First-principles data

## an N vacancy with added S near the interface of Si3N4 on the polar faces of GaN, 1.4 Å into the GaN from interface 1, the Ga face, (0001), of GaN against Si3N4
HISS results
remark: one site in one model; not checked against measurements
binding energy Eb referenced to an isolated S atom, positive for a bound state, with the defect charge unchanged at +1: 4.94 eV
energy gain upon attaching an isolated sulfur atom with the electron chemical potential at the VBM of GaN: 3.21 eV
energy released on binding a free S atom with the Fermi level in the middle of the GaN band gap: 4.94 eV